Computed values

Q: What does MACE-MPA-0 (machine-learned potential) give for Bi₃Cs₄Cl₃ (space group Cm)?
A: The mean atomic volume is 50.5 Å³ per atom.